1. α-Al2O3, Bi on Al's site, net spin 0 μB at charge +2 and 1 μB at charge +1: HSE06 + one-dimensional multiphonon theory (remark: depends on where the coupling is taken; such values missed their lab check badly, and real capture can be far faster) direct multiphonon capture cross-section at 300 K (hole capture at charge +1) 1.5e-20 cm², direct multiphonon capture cross-section at 150 K (hole capture at charge +1) 9.4e-22 cm², direct multiphonon capture cross-section at 450 K (hole capture at charge +1) 8.4e-20 cm², direct multiphonon capture coefficient at 300 K (hole capture at charge +1) 1.2e-13 cm³/s, activation energy of the capture cross-section near 300 K (hole capture at charge +1) 0.11 eV